## RbAgNiO2 (Cccm, no. 66)
DFT (r2SCAN) results
magnetic moment: 0.00 μ_B/atom

## Sr3Cr2Ge2 (Pbcm, no. 57)
DFT (PBE) results
magnetic moment: 1.19 μ_B/atom

## Sr2MnCoO6 (P4/mmm, no. 123), -1% [110] uniaxial strain
DFT (PBEsol) results
magnetic moment: 0.53 μ_B/atom

## MoFeCo2P2 (P-62m), +3% uniaxial strain along [0001]
WC results
magnetic moment: 0.40 μ_B/atom

## CoNi7Al8 (Pmmm, no. 47)
BLYP results
magnetic moment: 0.03 μ_B/atom

## FeNbO4 (Cmmm), -2% biaxial strain in the (001) plane
DFT (PBEsol) results
remark: not the ground state
magnetic moment: 0.82 μ_B/atom

## NiAg (Cmmm, no. 65)
revPBE results
magnetic moment: 0.13 μ_B/atom

## PtNi5 (P2/m, no. 10)
optB88-vdW results
magnetic moment: 0.59 μ_B/atom

## Co2Ni2Al3 (R-3m, no. 166), +2.4% biaxial strain parallel to (0001)
DFT (r2SCAN) results
magnetic moment: 0.49 μ_B/atom

## MnFeCo (I4mm), -1% uniaxial strain along [110]
vdW-DF-cx results
remark: doubtful
magnetic moment: 0.28 μ_B/atom

## PdNi (P-6m2), -0.75% biaxial strain in the (10-10) plane
DFT-LDA results
magnetic moment: 0.52 μ_B/atom

## ordered Zr0.25Ti0.75WSi2 (Pm, no. 6)
DFT (r2SCAN) results
magnetic moment: 0.03 μ_B/atom

## spinel CaCr2O4, ferromagnetic
LDA+U results
magnetic moment: 0.86 μ_B/atom

## FePd (R-3m, no. 166)
DFT (PBE) results
magnetic moment: 1.61 μ_B/atom
experiment: FePd (disordered fcc, Fm-3m): saturation moment per atom = 1.5 μB (298 K, atomically disordered)

## Li4In3FeO8 (C2/m, no. 12)
DFT (r2SCAN) results
magnetic moment: 0.31 μ_B/atom

## Gd4Ir9Si5 (R-3m, no. 166)
PBE+U results
magnetic moment: 1.57 μ_B/atom